AbA–BcB stacking of bilayer WSSe with its S-W-Se sheets in S-to-S contact, compressed along the stacking direction at 1 GPa, stacking written bottom first, anions in caps; rev-vdW-DF2 with spin-orbit coupling (remark: not checked against measurements); VB splitting at K (top two bands): 96 meV; atom-averaged electrostatic potential of the upper layer minus that of the lower layer: -88.2 mV